compound; case; method; remark; Ir 4f7/2 core-level binding energy relative to E_F (calibrated against one experimental peak) [eV]; Ir 4f7/2 CLS relative to the substrate component [eV]
bare Ir(111); "surface Ir atom (bonded to 9 Ir, and to Mo of the adsorbate; 0.1 Å above the adsorbate-free surface's top heavy atom) beside the adsorbed product of the step MoO2Cl2 → MoOCl2* + O*, coverage 0.98 per nm²"; PBEsol ΔSCF on r2SCAN+rVV10 geometries; "its lab check passed, but had no case like this; the product may have lower forms"; 60.77; -0.04